Computed values

compound & case & theory & remark & result \\
\hline
bare α-Al2O3(1-102) & Si atom (bonded to 3 C and Cl) of intact adsorbed SiMe3Cl, coverage 0.82 per nm² & PBEsol ΔSCF on r2SCAN+rVV10 geometries & not checked against measurements; at best metastable, as a reacted form is lower & Si 2p3/2 CLS (ref.: Si bonded to 3 C and 1 Cl in gas-phase TMSCl) -0.04 eV \\
Pt substituted at the Ru position in non-crystalline Ru$_{50}$Zr$_{50}$ & avg. over sites & PBEsol on r2SCAN geometries & the same calculation in r2SCAN missed its lab check; a learned potential made the glass; sites were chosen for an easy hop of the host's atom & activation energy of the vacancy hop relative to that of Ru itself (difference in barriers minus vacancy binding) -0.06 eV \\